Calculated properties

Compound; Space group; Case; Theory; Remark; Result; measured
Ni5Co; No. 189; transition: Curie; r2SCAN linear response, Monte Carlo; -; Curie temperature by linear response 1321 K; -
MnSbO2F4; No. 1; -; r2SCAN+U; -; volume 12.7 Å³ per atom; -
K2B2S3O13; C2; -; DFT-r2SCAN; -; formation energy -1.86 eV per atom; -
AuAgI2; No. 122; -; r2SCAN+rVV10; -; formation energy -0.04 eV per atom; -
La2CuCoO6; R-3; -; DFT-r2SCAN; -; "shear modulus 82 GPa; Young's modulus 213 GPa"; -
ReAgBa2O6; No. 148; -; DFT-r2SCAN; -; formation energy -2.21 eV per atom; -
KTaV2O8; P-3m1; -; DFT-r2SCAN; -; volume 16.3 Å³ per atom; -
Sc2BiKSe6; No. 8; -; HSE06+D3; -; net magnetic moment 0.00 μB per atom; -
Rb3CrO(CO3)2; Cmmm; -; PBE+U; -; volume 15.8 Å³ per atom; -
ZnCN2; R-3m; -; DFT-HSE06; -; theoretical least direct gap 4.81 eV; -
BiTlGe3Te5; No. 160; -; r2SCAN+rVV10; -; volume 29.8 Å³ per atom; -
Li3AuO; Pm-3m; -; DFT-r2SCAN; -; volume 12.1 Å³ per atom; -
V2Fe5; P6/mmm; -; DFT-PBE; -; "largest atomic moment 1.52 μB; magnetisation 0.02 T; size of the spin polarisation at Fermi level 27 %"; -
RbCuHfTe3; P21/m; -; r2SCAN+rVV10; -; net magnetic moment 0.00 μB per atom; -
GdAuSi; P-6m2; -; DFT-r2SCAN; -; volume 21.2 Å³ per atom; -
K2PtO2; Immm; -; DFT-PBE; -; formation energy -1.03 eV per atom; -
Cr2BaK2O8; No. 166; -; DFT-r2SCAN; -; net magnetic moment 0.00 μB per atom; -
SnEu3I8; No. 166; -; r2SCAN+rVV10; the magnetic order is undecided; "largest atomic moment 6.93 μB; magnetisation 0.48 T; lead of parallel spins over the best other order 0.0 meV per magnetic atom"; -
IrZnLi4O6; No. 5; -; DFT-r2SCAN; -; theoretical band gap 0.80 eV; -
ZrH (zirconium monohydride); No. 62; -; DFT-r2SCAN; -; formation energy -0.36 eV per atom; -
AlOCl (aluminum oxychloride); No. 29; -; DFT-HSE06; -; theoretical least direct gap 5.62 eV; -
MgPbRb2Cl6; No. 225; -; r2SCAN+rVV10; -; volume 29.5 Å³ per atom; -
ordered K0.5Li0.5SbO3; No. 162; -; DFT-HSE06; -; "theoretical least direct gap 5.25 eV; density 4.21 g/cm³"; -
NaRb5Se3; No. 38; gap: G0W0, wavelength: 589, thickness: 500; r2SCAN+rVV10 with independent particles and G0W0's gap, at 589 nm; -; "refractive index at 589 nm, if that lies below the direct gap 1.90; birefringence at 589 nm, if that lies below the direct gap 0.019"; -
SnKP; No. 186; -; DFT-HSE06; -; theoretical least direct gap 1.53 eV; -
ReLaCaC2; No. 62; -; DFT-r2SCAN; -; formation energy -0.28 eV per atom; -
orthorhombic perovskite cesium lead bromide; -; -; DFT-r2SCAN; -; "density 4.75 g/cm³; energy above competing phases -5 meV/atom; cohesive energy 3.00 eV/atom"; density = 4.87 g/cm³ (orthorhombic, 300 K)
MnNa3Sb2; No. 122; -; DFT-r2SCAN; -; "density 3.55 g/cm³; energy above competing phases 141 meV/atom; cohesive energy 2.31 eV/atom; states at Fermi level 0.30 per eV per atom"; -
Zr3O4TeS; No. 107; -; r2SCAN+rVV10; -; net magnetic moment 0.00 μB per atom; -
SrMnBeAs2; P4/nmm; -; DFT-HSE06; -; theoretical band gap 1.07 eV; -
MoMnBr5; No. 12; -; r2SCAN+U+rVV10; -; volume 30.3 Å³ per atom; -
Cs2HfF6 (cesium hexafluorohafnate); No. 164; -; r2SCAN+rVV10; -; net magnetic moment 0.00 μB per atom; -